formula & symmetry & case & method & result \\
\hline
Nb-Ru compound Nb5Ru & P4/mmm & -0.8% uniaxial strain along [100] & PET-OMat-S (machine-learned potential) & E(ε) − E(0) 0.587 meV atom⁻¹; σ (uniaxial, tension positive) -1.356 GPa \\
MgB2C2 & Pnnm & +1.8% shear strain between [010] and [001] & CHGNet 0.3.0 (machine-learned potential) & E(ε) − E(0) 0.302 meV atom⁻¹; shear stress σ_s 0.553 GPa \\
Ge5Si3 & Pm & +2.4% biaxial strain in the (001) plane & DFT-r2SCAN & E(ε) − E(0) 14.64 meV atom⁻¹; mean in-plane stress (negative in compression) 4.321 GPa \\
delafossite ScCuO2 & R-3m & -2.4% uniaxial strain along [0001] & DFT-r2SCAN & E(ε) − E(0) 7.496 meV atom⁻¹; σ (uniaxial, tension positive) -7.651 GPa \\
Mg3CdTeS3 & R3m & -0.5% uniaxial strain along [11-20] & SCAN+rVV10 & E(ε) − E(0) 0.547 meV atom⁻¹; σ (uniaxial, tension positive) -0.166 GPa \\
hexagonal-diamond Ge & P6_3/mmc & +2.4% biaxial strain in the (0001) plane & PET-OMat-S (machine-learned potential) & E(ε) − E(0) 11.35 meV atom⁻¹; mean in-plane stress (negative in compression) 3.043 GPa \\
GaAlN2 (gallium aluminum nitride) & R3m & +1% biaxial strain in the (10-10) plane & DFT-r2SCAN & E(ε) − E(0) 2.848 meV atom⁻¹; mean in-plane stress (negative in compression) 4.141 GPa \\
CdHg2ZnTe4 (cadmium mercury zinc telluride) & P-4m2 & -2% biaxial strain in the (110) plane & PET-OMat-S (machine-learned potential) & E(ε) − E(0) 3.832 meV atom⁻¹; mean in-plane stress (negative in compression) -0.874 GPa \\
TaIr5 & Cmmm & +0.75% biaxial strain in the (001) plane & SevenNet-0 (machine-learned potential) & E(ε) − E(0) 1.443 meV atom⁻¹; mean in-plane stress (negative in compression) 2.033 GPa \\
tetradymite-type Bi2Te2Se & R-3m & +3% uniaxial strain along [1-100] & DFT (LDA) & E(ε) − E(0) 4.983 meV atom⁻¹; σ (uniaxial, tension positive) 1.728 GPa \\
CsRbNaAlH6 & F-43m & +1% biaxial strain in the (001) plane, other dimensions held & AM05 & E(ε) − E(0) 0.501 meV atom⁻¹; mean in-plane stress (negative in compression) 0.527 GPa \\
Li2CdSnBr6 (lithium cadmium tin bromide) & R3 & -1.5% biaxial strain in the (10-10) plane & DFT-r2SCAN & E(ε) − E(0) 1.518 meV atom⁻¹; mean in-plane stress (negative in compression) -0.588 GPa \\
Mg3ZnO4 (magnesium zinc oxide) & P-6m2 & +1.5% biaxial strain in the (0001) plane & DFT-r2SCAN & E(ε) − E(0) 3.693 meV atom⁻¹; mean in-plane stress (negative in compression) 3.644 GPa \\
Y2Sc3In2N7 (yttrium scandium indium nitride) & R3m & -4.5% biaxial strain in the (0001) plane & DFT-PBEsol & E(ε) − E(0) 72.79 meV atom⁻¹; mean in-plane stress (negative in compression) -22.28 GPa \\
cubic diamond (C) & - & +1.5% shear strain between [110] and [001] & DFT (LDA) & E(ε) − E(0) 2.282 meV atom⁻¹; shear stress σ_s 8.788 GPa \\
In3AlP2As2 & P3m1 & -4.5% uniaxial strain along [1-100] & CHGNet 0.3.0 (machine-learned potential) & E(ε) − E(0) 4.135 meV atom⁻¹; σ (uniaxial, tension positive) -1.208 GPa \\
WZ GaAs & - & -1.5% biaxial strain in the (11-20) plane, other dimensions held & MS1 & E(ε) − E(0) 4.187 meV atom⁻¹; mean in-plane stress (negative in compression) -2.090 GPa \\
AgInSe2 (silver indium selenide) & R-3m & -1.5% biaxial strain in the (11-20) plane & DFT-HSE06 & E(ε) − E(0) 3.376 meV atom⁻¹; mean in-plane stress (negative in compression) -1.606 GPa \\
tetragonal SiS2 & I-42d & -0.5% uniaxial strain along [100] & DFT-PBEsol & E(ε) − E(0) 0.056 meV atom⁻¹; σ (uniaxial, tension positive) -0.159 GPa \\
A15 Ta3Au & - & -0.5% biaxial strain in the (001) plane & MACE-MPA-0 (machine-learned potential) & E(ε) − E(0) 0.835 meV atom⁻¹; mean in-plane stress (negative in compression) -1.550 GPa \\
HfTiSi2S8 & I-4m2 & -2.25% uniaxial strain along [100] & DFT-r2SCAN & E(ε) − E(0) 4.432 meV atom⁻¹; σ (uniaxial, tension positive) -3.256 GPa \\
orthorhombic CsPbBr3 & Pnma & +1.6% uniaxial strain along [001] & PET-OMat-S (machine-learned potential) & E(ε) − E(0) 0.360 meV atom⁻¹; σ (uniaxial, tension positive) 0.176 GPa \\
GaSb (gallium antimonide) & - & +1.2% biaxial strain in the (111) plane & DFT-r2SCAN & E(ε) − E(0) 2.969 meV atom⁻¹; mean in-plane stress (negative in compression) 1.419 GPa \\
ZnGeO3 & Amm2 & +3% uniaxial strain along [010] & rigid-ion Morse (force field) & E(ε) − E(0) 7.557 meV atom⁻¹; σ (uniaxial, tension positive) 5.799 GPa \\